gas-phase dissociation GaCl2(OPh)⁺ → GaCl(OPh) + Cl⁺ | ωB97M-V//ωB97X-D3(BJ) (remark: not checked against measurements) | dissociation energy at 0 K: 8.98 eV
gas-phase dissociation InMe2(acac)⁺ → InMe2 + acac⁺ (rearranged), acac: acetylacetonato | ωB97M-V//ωB97X-D3(BJ) (remark: not checked against measurements) | dissociation energy at 0 K: 4.52 eV
the gas-phase dissociation TiCp(NMe2)⁺ (rearranged) → Ti(NMe2) + Cp⁺ | ωB97M-V//ωB97X-D3(BJ) (remark: not checked against measurements; a ground state's spin is unsure) | dissociation energy at 0 K: 7.07 eV
gas-phase dissociation Si(CH2tBu)(OMe)3⁺ → Si(OMe)3⁺ + CH2tBu | ωB97M-V//ωB97X-D3(BJ) (remark: not checked against measurements) | dissociation energy at 0 K: 1.22 eV
removal of one neutral chlorine atom from gaseous ZrCl2Br⁻ to leave ZrClBr⁻ | ωB97M-V//ωB97X-D3(BJ) (remark: not checked against measurements; a ground state's spin is unsure; spin-contaminated) | dissociation energy at 0 K: 5.11 eV
gas-phase reaction Ge(O)H⁻ → GeH + O⁻ | ωB97M-V//ωB97X-D3(BJ) (remark: not checked against measurements) | dissociation energy at 0 K: 5.15 eV
gas-phase dissociation Mo(CO)3(CNMe)⁻ → Mo(CO)3 + CNMe⁻ (as loosely held pieces), CNMe: methyl isocyanide | ωB97M-V//ωB97X-D3(BJ) (remark: not checked against measurements) | dissociation energy at 0 K: 2.94 eV
removal of one neutral oxygen atom from gaseous MoO2Cl(NH2)⁻ to leave MoOCl(NH2)⁻ | ωB97M-V//ωB97X-D3(BJ) (remark: not checked against measurements; unsure, as CCSD(T) disagrees; a structure keeps a stray imaginary mode) | dissociation energy at 0 K: 6.59 eV